When an In atom (bonded to 6 O; 3.74 Å from the defect) at an O vacancy holding two H (charge 0; as two H on metals; the missing O was bonded to 2 In and 1 Ga; nearest metals Ga at 1.9 Å, In at 2.0 Å, In at 2.1 Å, In at 3.4 Å and In at 3.8 Å) in amorphous oxide of In and Ga in the atomic ratio 2:1 is calculated with r²SCAN (remark: such values missed their lab check, which had only other elements; a learned potential made the glass; the structure isn't a minimum in HSE06; includes a lasting rearrangement of the glass; the sign means little, as η is near 1), the ¹¹⁵In quadrupolar coupling constant C_Q is 289 MHz and the EFG asymmetry parameter η is 0.95.
We ran LAK on r2SCAN geometries on an In atom (bonded to 5 O at 2.10 to 2.16 Å) in amorphous oxide of In and Zn in the atomic ratio 2:1 (quenched structure 7, no defects) (remark: such values missed their lab check, which had only other elements; a learned potential made the glass) and found that its ¹¹⁵In quadrupolar coupling constant C_Q is -126 MHz.
When an In atom (neighbours O at 2.04, 2.07, 2.12, 2.28 and 2.45 Å; nearest metal In at 3.19 Å; 2.77 Å from the defect) at interstitial H (charge +1; as a hydroxyl; nearest metals Zn at 2.5 Å, Zn at 2.6 Å, In at 2.8 Å, In at 2.8 Å and In at 3.2 Å) in a-InGaZnO (In:Ga:Zn = 2:1:2) is calculated with HSE06 on r2SCAN geometries (remark: such values missed their lab check, which had only other elements; a learned potential made the glass; includes a lasting rearrangement of the glass), the ¹¹⁵In quadrupolar coupling constant C_Q is -402 MHz and the EFG asymmetry parameter η is 0.65.
When an In atom (bonded to 4 O; to 5 O without the defect; 2.33 Å from the defect) at an O vacancy holding one H (charge +1; as H on metal; the missing O was bonded to 1 In, 1 Ga and 1 Zn; nearest metals Ga at 1.8 Å, Zn at 1.9 Å, In at 2.3 Å, Ga at 3.2 Å and Ga at 3.5 Å) in a-InGaZnO (In:Ga:Zn = 3:2:1) is calculated with HSE06 on r2SCAN geometries (remark: such values missed their lab check, which had only other elements; a learned potential made the glass), the ¹¹⁵In quadrupolar coupling constant C_Q is -221 MHz.
We ran LAK on r2SCAN geometries on an In atom (bonded to 4 O; to 5 O without the defect; 1.88 Å from the defect) at an O vacancy (charge 0; the missing O was bonded to 3 In; nearest metals In at 1.6 Å, In at 1.9 Å, In at 2.1 Å, In at 3.6 Å and In at 3.6 Å) in amorphous oxide of In and Zn in the atomic ratio 5:1 (remark: such values missed their lab check, which had only other elements; a learned potential made the glass) and found that its ¹¹⁵In quadrupolar coupling constant C_Q is 280 MHz.
When an In atom (bonded to 5 O; 3.67 Å from the defect) at an O vacancy with one H 2.2 Å away (charge -1; as H on metal; the missing O was bonded to 2 In and 1 Zn; the metals nearest to the vacant site are In at 1.6 Å, Zn at 1.7 Å, In at 2.4 Å, Ga at 3.3 Å and In at 3.5 Å) in a-InGaZnO (In:Ga:Zn = 3:1:1) is calculated with HSE06 on r2SCAN geometries (remark: such values missed their lab check, which had only other elements; a learned potential made the glass; it may ionize in a larger cell; metals trap two of the electrons, and in HSE06 such forms are almost never as stable as charge +1), the ¹¹⁵In quadrupolar coupling constant C_Q is 325 MHz.
When an In atom (bonded to 5 O at 2.03 to 2.23 Å) in amorphous oxide of In and Ga in the atomic ratio 3:1 (quenched structure 5, no defects) is calculated with r2SCAN with semicore states (remark: such values missed their lab check, which had only other elements; a learned potential made the glass; the sign means little, as η is near 1), the ¹¹⁵In quadrupolar coupling constant C_Q is -276 MHz.
We ran HSE06 on r2SCAN geometries on an In atom (bonded to 6 O; 3.77 Å from the defect) at interstitial H (charge -1; as H on metal; nearest metals In at 1.8 Å, In at 1.9 Å, In at 2.8 Å, Ga at 3.1 Å and In at 3.5 Å) in amorphous In-Ga-Zn oxide (In:Ga:Zn = 5:1:6) (remark: such values missed their lab check, which had only other elements; a learned potential made the glass; usually not the lowest form at this charge; includes a lasting rearrangement of the glass) and found that its ¹¹⁵In quadrupolar coupling constant C_Q is -198 MHz.